Simulation summary

C10H8I2N2Pt in C2/c, at p = 6 GPa by optB88-vdW (remark: doubtful) => reciprocal of the direction-averaged inverse hole effective mass 1.940 m_0
OII-hafnium oxide by GLLB-SC => reciprocal of the direction-averaged inverse hole effective mass 1.249 m_0
Sr3Bi2S6 in R-3m by r²SCAN+D3(BJ) => reciprocal of the direction-averaged inverse hole effective mass 1.084 m_0
C17H15NO4 in P1, +2% equibiaxial strain in (001) by rVV10 (remark: doubtful) => reciprocal of the direction-averaged inverse hole effective mass 6.992 m_0